DFT results

With r²SCAN, we obtain for Zr2IrSn in C2/m a density ρ of 9.67 g/cm³, a formation energy with respect to competing phases of 41 meV/atom, a cohesive energy E_c of 6.21 eV/atom and a DOS at E_F of 0.53 per eV per atom.
Calculations on Li2Al3AsS4 in I-4m2 with r²SCAN yield a density ρ of 2.44 g/cm³, a formation energy with respect to competing phases of 42 meV/atom and a cohesive energy E_c of 4.12 eV/atom.
With r²SCAN, we obtain for LaV2Cu2 in R-3m a density ρ of 6.80 g/cm³, a formation energy with respect to competing phases of 33 meV/atom, a cohesive energy E_c of 4.30 eV/atom and a DOS at E_F of 0.69 per eV per atom.
With r2SCAN+rVV10, we obtain for CdOI2 in Pc (no spin) a density ρ of 5.56 g/cm³ and a cohesive energy E_c of 2.43 eV/atom.
Calculations on Ba3MgO4 in Cmcm with r²SCAN yield a density ρ of 5.63 g/cm³, a formation energy with respect to competing phases of 35 meV/atom and a cohesive energy E_c of 5.18 eV/atom.
With r2SCAN+rVV10, we obtain for scandium(III) sulfide (Sc2S3) in Pbcn a density ρ of 3.04 g/cm³ and a cohesive energy E_c of 5.67 eV/atom. Experiment gives Sc2S3 (Fddd) a density of 2.91 g/cm³ and a cohesive energy of 5.71 eV per atom (heats of formation).
Calculations on WMn6Al in Pmmm with r²SCAN yield a density ρ of 7.76 g/cm³, a cohesive energy E_c of 3.86 eV/atom and a DOS at E_F of 0.605 per eV per atom.
Calculations on InWO3 in C2/c with r²SCAN yield a density ρ of 8.44 g/cm³, a formation energy with respect to competing phases of 53 meV/atom and a cohesive energy E_c of 5.61 eV/atom.
Calculations on SrScCoRuAg in P21/m with r²SCAN yield a density ρ of 5.98 g/cm³, a formation energy with respect to competing phases of 94 meV/atom, a cohesive energy E_c of 4.19 eV/atom and a DOS at E_F of 0.65 per eV per atom.
With r²SCAN, we obtain for Ti2CuAl3 in P6_3/mmc a density ρ of 4.41 g/cm³, a cohesive energy E_c of 4.45 eV/atom and a DOS at E_F of 0.448 per eV per atom.
Calculations on CoGeNS2 in P2_1 with r2SCAN+rVV10 yield a density ρ of 4.14 g/cm³, a formation energy with respect to competing phases of 140 meV/atom and a cohesive energy E_c of 4.27 eV/atom.
With r²SCAN, we obtain for chalcopyrite ZnGeSb2 a density ρ of 5.56 g/cm³, a formation energy with respect to competing phases of 16 meV/atom and a cohesive energy E_c of 2.65 eV/atom.